Calculated properties

formula; system; functional; remark; ¹⁷O QCC (C_Q) [MHz]
a-InGaZnO (In:Ga:Zn = 1:4:1); "O atom (bonded to 1 In and 2 Ga; 3.67 Å from the defect) at interstitial H (charge -1; as a hydroxyl; nearest metals Ga at 2.4 Å, Zn at 2.6 Å, In at 2.8 Å, In at 2.9 Å and Ga at 3.2 Å)"; HSE06 on r2SCAN geometries; "such values missed their lab check; a learned potential made the glass; metals trap two of the electrons, and in HSE06 such forms are almost never as stable as charge +1"; 5.38
a-InGaZnO (In:Ga:Zn = 1:3:6); "O atom (bonded to 1 In, 1 Ga and 2 Zn; 2.72 Å from the defect) at interstitial H (charge +1; as a hydroxyl; nearest metals Zn at 2.4 Å, Ga at 2.4 Å, Ga at 2.5 Å, Ga at 2.5 Å and Zn at 2.6 Å)"; HSE06 on r2SCAN geometries; "such values missed their lab check; a learned potential made the glass; includes a lasting rearrangement of the glass"; 2.33